Computed values

Formula, Space group, Method, Result
orthorhombic BeTmRbS₃, Cmcm, r2SCAN, dNN(Be–S) 2.08 angstrom; dNN(Tm–S) 2.66 angstrom; dNN(Rb–S) 3.38 angstrom
orthorhombic PtPd₃Mg₂, Cmmm, r2SCAN, dNN(Mg–Pd) 2.69 angstrom; dNN(Pd–Pt) 2.75 angstrom
tetragonal HgCs₂I₂F₂, I4/mmm, r2SCAN+rVV10, dNN(Hg–F) 2.55 angstrom; dNN(Hg–I) 2.76 angstrom; dNN(Cs–F) 3.12 angstrom
monoclinic Zn₂Rb₂OS₂, C2/m, r2SCAN, dNN(Zn–O) 1.89 angstrom; dNN(Zn–S) 2.39 angstrom; dNN(Rb–O) 2.90 angstrom
monoclinic AgPt₃P, C2/m, r2SCAN, dNN(Pt–P) 2.26 angstrom; distance between nearest silver atoms 2.83 angstrom
orthorhombic La₄CO₃, Cmmm, r2SCAN, dNN(La–C) 2.60 angstrom; dNN(La–O) 2.62 angstrom
CdNiGe2O6, C2/c, r2SCAN+U, dNN(Ge–O) 1.72 angstrom; dNN(Ni–O) 2.06 angstrom; dNN(Cd–O) 2.23 angstrom
La4RuSi, C2/c, r2SCAN, dNN(La–Ru) 2.75 angstrom; dNN(La–Si) 3.14 angstrom
cubic CoMnHf₂, Fm3̄m, r2SCAN, dNN(Hf–Co) 2.72 angstrom; dNN(Hf–Mn) 2.72 angstrom
monoclinic NpRh₂K₂Se₆, C2/m, r2SCAN+rVV10, dNN(Rh–Se) 2.51 angstrom; dNN(Np–Se) 2.80 angstrom; dNN(K–Se) 3.22 angstrom
monoclinic HfCu₂TeSeS, C2/m, r2SCAN, dNN(Cu–S) 2.35 angstrom; dNN(Cu–Se) 2.42 angstrom; dNN(Hf–S) 2.50 angstrom; dNN(Cu–Te) 2.57 angstrom
Tl2IBr3, Ibam, r2SCAN+rVV10, dNN(I–Br) 2.72 angstrom; dNN(Tl–Br) 3.18 angstrom
orthorhombic FeFr₃Br₅, Ibam, r2SCAN+U+rVV10, dNN(Fe–Br) 2.45 angstrom; dNN(Fr–Br) 3.61 angstrom
C7H7Cl2NO2S, P-1, r2SCAN+rVV10, dNN(H–N) 1.02 angstrom; dNN(C–H) 1.08 angstrom; distance between nearest carbon atoms 1.38 angstrom; dNN(O–S) 1.44 angstrom; dNN(C–Cl) 1.73 angstrom
Cs3CaCr2Br9, P-3m1, r2SCAN+U+rVV10, dNN(Cr–Br) 2.64 angstrom; dNN(Ca–Br) 2.83 angstrom; dNN(Cs–Br) 3.80 angstrom
monoclinic Tl₂Cs₂Te₂Se, C2/m, r2SCAN+rVV10, dNN(Tl–Se) 2.73 angstrom; dNN(Tl–Te) 3.07 angstrom; dNN(Cs–Se) 3.56 angstrom
rhombohedral PdTi₂C, R3m, r2SCAN, dNN(Ti–C) 2.10 angstrom; dNN(Ti–Pd) 2.76 angstrom
KNiUTe3, Cmcm, r2SCAN+rVV10, dNN(Ni–Te) 2.58 angstrom; dNN(U–Te) 3.01 angstrom; dNN(K–Te) 3.49 angstrom
tetragonal ZnLaCa, I4mm, r2SCAN, dNN(Ca–Zn) 3.17 angstrom; dNN(La–Zn) 3.18 angstrom
Ti2GeN, R-3m, r2SCAN, dNN(Ti–N) 2.08 angstrom; dNN(Ti–Ge) 2.75 angstrom
triclinic HgAgKBr₆, P1, r2SCAN+rVV10, distance between nearest bromine atoms 2.47 angstrom; dNN(Hg–Br) 2.48 angstrom; dNN(Ag–Br) 2.57 angstrom; dNN(K–Br) 3.24 angstrom
orthorhombic SrLiSi₂, Pnma, r2SCAN, distance between nearest silicon atoms 2.34 angstrom; dNN(Li–Si) 2.66 angstrom; dNN(Sr–Si) 3.23 angstrom
CrFe3Pd12, P4/mmm, r2SCAN, dNN(Fe–Pd) 2.69 angstrom; distance between nearest palladium atoms 2.71 angstrom; dNN(Cr–Pd) 2.74 angstrom
LiGd(CN2)2, P21/m, r2SCAN, dNN(C–N) 1.21 angstrom; dNN(Li–N) 2.03 angstrom; dNN(Gd–N) 2.47 angstrom
tetragonal FeSrGe₃, I4mm, r2SCAN, dNN(Fe–Ge) 2.39 angstrom; dNN(Sr–Ge) 3.26 angstrom
orthorhombic PtCdPb₂O₆, Cmmm, r2SCAN, dNN(Pt–O) 1.98 angstrom; dNN(Pb–O) 2.20 angstrom; dNN(Cd–O) 2.33 angstrom
orthorhombic Ir₂TaMg, Pmmm, r2SCAN, dNN(Ta–Ir) 2.72 angstrom; dNN(Mg–Ir) 2.75 angstrom
monoclinic Zn₃Au₆Ni, P2₁/m, r2SCAN, dNN(Ni–Au) 2.60 angstrom; dNN(Au–Zn) 2.65 angstrom
tetragonal ordered KMg₀.₅Zn₀.₅F₃, P4/mmm, r2SCAN, dNN(Mg–F) 1.98 angstrom; dNN(Zn–F) 2.01 angstrom; dNN(K–F) 2.84 angstrom
tetragonal CoRbO₂, I4̄2d, r2SCAN+U, dNN(Co–O) 1.85 angstrom; dNN(Rb–O) 2.92 angstrom
hexagonal SnAgNd, P6₃mc, r2SCAN, dNN(Ag–Sn) 2.84 angstrom; dNN(Nd–Ag) 3.14 angstrom
monoclinic Ag₅YbBa₂S₆, C2/m, r2SCAN, dNN(Ag–S) 2.40 angstrom; dNN(Yb–S) 2.79 angstrom; dNN(Ba–S) 3.17 angstrom